First-principles data

* Ga2Pd2Ce (space group #129), under biaxial strain of -1.5% in the (110) plane: PBEsol spin polarisation of the electronic states near the Fermi level 46.39 %, largest atomic spin magnetic moment 0.583 μ_B, strain energy 1.363 meV per atom, average in-plane stress (tensile positive) -0.574 GPa
* MoLa2N2O2 (space group #187), at a pressure of 5 GPa: PBEsol (remark: doubtful) spin polarisation of the electronic states near the Fermi level -20.71 %
* FeLi2O3 (space group #12), (001) in-plane biaxial strain of +2%, no out-of-plane cell relaxation: vdW-DF (remark: doubtful: the average over energy may be far from the value at the Fermi level itself, and can even change the other way) spin polarisation of the electronic states near the Fermi level -99.74 %
* FeRuBi2O6 (space group #146), (0001) in-plane biaxial strain of +2%, no out-of-plane cell relaxation: PBE spin polarisation of the electronic states near the Fermi level 29.25 %, largest atomic spin magnetic moment 3.600 μ_B
* ErNbO4 (space group I-4m2), +2% biaxial strain in the (001) plane, other dimensions held: PBEsol spin polarisation of the electronic states near the Fermi level -100 %, largest atomic spin magnetic moment 2.853 μ_B, strain energy 14.17 meV per atom, average in-plane stress (tensile positive) 7.419 GPa
* TiPbLiH6 (space group #216): AM05 (remark: doubtful) spin polarisation of the electronic states near the Fermi level 44.66 %
* NbRuSr2O6 (space group #123): r2SCAN (remark: doubtful) spin polarisation of the electronic states near the Fermi level -77.10 %
* TiSi2C2Sn (space group #156), at a pressure of 2 GPa: PBEsol (remark: doubtful) spin polarisation of the electronic states near the Fermi level 32.81 %
* CoFe3Li4O8 (space group #166): PBEsol spin polarisation of the electronic states near the Fermi level 0.79 %, largest atomic spin magnetic moment 3.579 μ_B
* ReTiTe4 (space group #187), at a pressure of 3 GPa: rVV10 spin polarisation of the electronic states near the Fermi level 9.29 %, largest atomic spin magnetic moment 0.214 μ_B
* Fe4NiMgO8 (space group #160): PBE spin polarisation of the electronic states near the Fermi level -12.47 %, largest atomic spin magnetic moment 3.852 μ_B
* La2RuVO6 (space group P4/mmm), at 2.5 GPa: WC spin polarisation of the electronic states near the Fermi level 62.50 %